Task: estimate the PBEsol+U result for tetragonal Mg7NiO8 (space group P4/mmm).
Answer: electronic permittivity 3.55, ionic permittivity 6.95, refractive index 1.89, birefringence 0.029, reflectance below the gap 0.094 and electronic polarisability 16.4 Å³ per formula unit

Q: What does r²SCAN+U give for V(PO4)F (space group P-1) (remark: without LO-TO splitting)?
A: The highest zone-center phonon is 1155 cm-1.

Q: What does r²SCAN+U+rVV10 give for monoclinic CsTiBr3 (space group C2/m)?
A: The mean phonon frequency (Cs) is 47 cm-1, the mean phonon frequency (Ti) is 192 cm-1 and the mean phonon frequency (Br) is 100 cm-1.

Task: estimate the DFT (r2SCAN) result for GdAlO3 perovskite (space group Pnma) (remark: without LO-TO splitting).
Answer: highest zone-center phonon 746 cm-1

Q: What does HSE06 + spin-orbit coupling give for electrons in the conduction band of tetragonal ordered Mg0.5Zn0.5Se (space group P-4m2)?
A: The Seebeck coefficient at 900 K (doping 1e+18 per cm³) is -413 μV/K, the Seebeck coefficient at 900 K (doping 1e+19 per cm³) is -223 μV/K and the Seebeck coefficient at 900 K (doping 1e+20 per cm³) is -79 μV/K.

Q: What does DFT (r2SCAN) give for orthorhombic Ca3In2P4 (space group Pnnm)?
A: The strongest infrared line is 252 cm-1, the strongest infrared line's intensity is 1087 km/mol, the total infrared intensity is 5164 km/mol and the highest polar longitudinal frequency is 348 cm-1.

Task: estimate the HSE06 + spin-orbit coupling result for tetragonal CuHg2AlS4 (space group I-4).
Answer: undoped Seebeck coefficient (a, 900 K) -534 μV/K and undoped Seebeck coefficient (c, 900 K) -503 μV/K

Task: estimate the hybrid DFT (HSE06) result for La 3d5/2 in anti-ThCr2Si2-type La2BiO2.
Answer: binding energy from the Fermi level 826.67 eV

Task: estimate the hybrid DFT (HSE06) result for electrons in the conduction band of Ruddlesden–Popper NaPrTiO4.
Answer: highest power factor over relaxation time (300 K) 8.9 ×10¹⁰ W/(m K² s), highest power factor over relaxation time (600 K) 17 ×10¹⁰ W/(m K² s) and highest power factor over relaxation time (900 K) 25 ×10¹⁰ W/(m K² s)

Q: What does r²SCAN + spin-orbit coupling give for valence-band holes in tetragonal Ba2InO3Cl (space group P4/nmm)?
A: The Seebeck coefficient at 300 K (doping 1e+18 per cm³) is 553 μV/K, the Seebeck coefficient at 300 K (doping 1e+19 per cm³) is 354 μV/K, the Seebeck coefficient at 300 K (doping 1e+20 per cm³) is 157 μV/K and the Seebeck coefficient at 300 K (doping 1e+21 per cm³) is 28 μV/K.

Task: estimate the r²SCAN+rVV10 and r²SCAN result for triclinic ZnGaAlTe3Se (space group P1).
Answer: strongest infrared line 303 cm-1, strongest infrared line's intensity 278 km/mol, total infrared intensity 1534 km/mol and highest polar longitudinal frequency 356 cm-1

Q: What does r²SCAN + spin-orbit coupling give for CuAu-ordered InGaP2 (space group P-4m2)?
A: The undoped carriers of each sign (900 K) is 6.7e+15 per cm³.